DFT results

LAK + Landauer transport predicts that the asymmetric 27.8° grain boundary (2 -8 7)/(-10 4 1) (Σ13) in fluorite AuAl2 (remark: the same calculation in r2SCAN missed its lab check on pure metals' clean boundaries; may depend on the cell's size) has a RA of 1.03 fΩ m², a mean electron reflection probability for incidence from the (2 8̄ 7) grain of 42.4 %, a mean electron reflection probability for incidence from the (1̄0 4 1) grain of 43.6 % and a Landauer conductance per unit area of 0.4181 ×10¹⁵ S/m².

r2SCAN + Landauer transport gives the asymmetric 41.0° grain boundary (1 -11 7)/(3 -3 1) (Σ57) in CsCl-type NiAl (remark: this method missed its lab check on pure metals' clean boundaries; a form of nearly equal energy has another resistance) a RA of 1.03 fΩ m², a mean electron reflection probability for incidence from the (1 1̄1 7) grain of 51.0 %, a mean electron reflection probability for incidence from the (3 3̄ 1) grain of 52.0 % and a Landauer conductance per unit area of 0.5009 ×10¹⁵ S/m².

r2SCAN + Landauer transport gives the Σ33 (554)[1-10] symmetric tilt grain boundary in bcc W (remark: this method missed its lab check; may not be converged) a RA of 1.60 fΩ m², an average reflection probability R of 57.5 % and a Landauer conductance per unit area of 0.3583 ×10¹⁵ S/m².

LAK + Landauer transport predicts that the hcp Ru(0001)/7 H atoms per nm²/hcp Ru(0001) junction (stacking from bottom to top, close-packed rows parallel) (remark: the same calculation in r2SCAN missed its lab check on sharp joins of pure metals; an idealized interface) has a RA of 0.0755 fΩ m², an average reflection probability R of 11.3 % and a Landauer conductance per unit area of 1.500 ×10¹⁵ S/m².

r2SCAN + Landauer transport gives the fcc-Rh(111)/C11b-WSi₂(110) interface (stacking listed from the bottom, 3:1 coincidence supercell, up to 1.7% strain, close-packed rows aligned) (remark: this method missed its lab check on sharp joins of pure metals; an idealized interface; sensitive to the cell, as the crystal has few channels; it has moments that may be an artifact) a RA of 10.1 fΩ m², an average probability that an electron coming from the lower Rh is reflected of 96.9 %, an averaged electron reflection probability from the overlying WSi₂ side of 46.7 % and a Landauer conductance per unit area of 0.07076 ×10¹⁵ S/m².

PBEsol + Landauer transport predicts that the fcc Ir(111) / CsCl-type RuAl(110) junction (listed from the bottom up, matched at 15:8 surface cells, strained by up to 1.7%, close-packed rows parallel) (remark: the same calculation in r2SCAN missed its lab check on sharp joins of pure metals; an idealized interface) has a RA of 1.05 fΩ m², an average probability that an electron coming from the lower Ir is reflected of 68.3 %, an averaged electron reflection probability from the overlying RuAl side of 56.6 % and a Landauer conductance per unit area of 0.5945 ×10¹⁵ S/m².

r2SCAN + Landauer transport predicts that the asymmetric 35.4° grain boundary (1 -4 1)/(-11 -4 5) (Σ27) in fcc Rh (remark: this method missed its lab check) has a RA of 0.445 fΩ m², a mean electron reflection probability for incidence from the (1 4̄ 1) grain of 51.4 %, a mean electron reflection probability for incidence from the (1̄1 4̄ 5) grain of 51.0 % and a Landauer conductance per unit area of 1.149 ×10¹⁵ S/m².

PBEsol + Landauer transport predicts that the bcc W(110) / C11b WSi2(110) junction (sequence from the lowest layer up, 10:4 near-coincidence of surface cells, strains within 0.5%, 5° rotation between one crystal's close-packed rows and the next's) (remark: the same calculation in r2SCAN missed its lab check on sharp joins of pure metals; an idealized interface; sensitive to the cell, as the crystal has few channels) has a RA of 9.86 fΩ m², an average probability that an electron coming from the lower W is reflected of 92.0 %, an averaged electron reflection probability from the overlying WSi₂ side of 48.3 % and a Landauer conductance per unit area of 0.07113 ×10¹⁵ S/m².

LAK + Landauer transport gives the Σ19 (116)[1-10] symmetric tilt grain boundary in CsCl-type RhAl (remark: the same calculation in r2SCAN missed its lab check on pure metals' clean boundaries) a RA of 2.56 fΩ m², an average reflection probability R of 53.2 % and a Landauer conductance per unit area of 0.2078 ×10¹⁵ S/m².

r2SCAN + Landauer transport gives the Σ53 (720)[001] symmetric tilt grain boundary in fcc Al (remark: this method missed its lab check) a RA of 0.326 fΩ m², an average reflection probability R of 31.9 % and a Landauer conductance per unit area of 0.9803 ×10¹⁵ S/m².

r2SCAN + Landauer transport gives fcc Rh(111) / ≈10 Å melt-quenched a-Ta₃SiN₂ / fcc Rh(111) (mean of 3 small samples, listed from the bottom up, close-packed rows parallel, the two leads aligned) (remark: this method missed its lab check on sharp joins of pure metals; a learned potential made the glass) a RA of 3.60 fΩ m².

PBEsol + Landauer transport gives the (312) twin plane boundary in C11b-phase MoSi₂ (remark: the same calculation in r2SCAN missed its lab check on pure metals' clean boundaries; sensitive to the cell, as the crystal has few channels) a RA of 7.30 fΩ m², an average reflection probability R of 49.0 % and a Landauer conductance per unit area of 0.06720 ×10¹⁵ S/m².

LAK + Landauer transport predicts that the fcc Cu(111)/rocksalt ZrN(001)/fcc Cu(111) heterostructure with a ZrN thickness of 4 atomic planes (bottom electrode first and aligned with the top one, 15:8:15 matched surface cells, up to 1.7% strain, close-packed rows parallel) (remark: the same calculation in r2SCAN missed its lab check on sharp joins of pure metals; an idealized interface) has a RA of 3.41 fΩ m², an average reflection probability R of 79.2 % and a Landauer conductance per unit area of 0.2322 ×10¹⁵ S/m².

LAK + Landauer transport predicts that the Σ57 (558)[1-10] symmetric tilt grain boundary in bcc Ta (remark: the same calculation in r2SCAN missed its lab check; may depend on the cell's size) has a RA of 0.639 fΩ m², an average reflection probability R of 51.1 % and a Landauer conductance per unit area of 0.7997 ×10¹⁵ S/m².

PBEsol + Landauer transport predicts that the C40-NbSi₂(0001)/O (3.3 nm⁻²)/C40-NbSi₂(0001) structure (stacking from bottom to top, close-packed rows parallel) (remark: the same calculation in r2SCAN missed its lab check on sharp joins of pure metals; an idealized interface; a lower structure may exist) has a RA of 2.05 fΩ m², an average reflection probability R of 42.3 % and a Landauer conductance per unit area of 0.2058 ×10¹⁵ S/m².

PBEsol + Landauer transport gives the C-decorated (6.8 atoms/nm²) fcc Cu(111)/hcp Ru(0001) interface (sequence from the lowest layer up, 13:12 near-coincidence of surface cells, strains within 1.4%, 16° rotation between one crystal's close-packed rows and the next's) (remark: the same calculation in r2SCAN missed its lab check on sharp joins of pure metals; an idealized interface) a RA of 0.964 fΩ m², an average probability that an electron coming from the lower Cu is reflected of 47.2 %, a mean reflection coefficient for electrons arriving from the top Ru layer of 65.9 % and a Landauer conductance per unit area of 0.5861 ×10¹⁵ S/m².